Computed values

r²SCAN gives an O atom (bonded to 1 In, 1 Ga and 1 Zn at 1.84 to 2.09 Å) (the higher in coupling of 2 such) in amorphous InGaZnO4 of low density (4.75 g/cm³) (defect-free, quenched sample 2) (remark: such values missed their lab check; a learned potential made the glass) a quadrupole coupling C_Q of ¹⁷O of 4.38 MHz and a field-gradient asymmetry η of 0.46.